{"formula": "hafnia", "sg": "Pca21", "case": "defect pair of tantalum on the hafnium site and silicon on the hafnium site, defect charge -2, electron spin 1/2, point symmetry ~C1", "xc": "DD-PBE0 on HSE06 geometries", "remark": "the electron may be partly the host's own", "total hafnium spin population [electrons]": 0.07, "total oxygen spin population [electrons]": 0.22, "total silicon spin population [electrons]": 0.00, "total tantalum spin population [electrons]": 0.71}